Simulation summary

Crystal; Symmetry; System; Theory; Result
barium hafnium sulfide(121) surface; #62; -; r2SCAN+rVV10; surface energy 0.8 J/m2
Zr3SeS5(2-1-13) surface; #157; -; r2SCAN+rVV10; surface energy 0.5 J/m2
Cu2MgGeO4; #10; -; DFT-PBEsol; formation energy -1.5 eV/atom
CaCdSiS4; #40; -; r2SCAN+rVV10; "shear modulus 25 GPa; Young's modulus 63 GPa"
Rb2ZrAs2; #132; -; HSE06 with spin-orbit coupling; theoretical band gap 1.1 eV
CdZnGe2As4; I-4; -; HSE06 with spin-orbit coupling; "excess of the least direct gap over the band gap by HSE06 with spin-orbit coupling 0.00 eV; narrowing of HSE06's band gap by spin-orbit coupling 0.09 eV"
ZnSi2As2Te2; P-421m; wavelength: 193; HSE06 with independent particles, at long wavelengths; "long-wave refractive index by independent particles on HSE06's bands 3.16; long-wave birefringence by independent particles on HSE06's bands 0.023"
Cu2NiO2; #15; -; r2SCAN+U; formation energy -0.7 eV/atom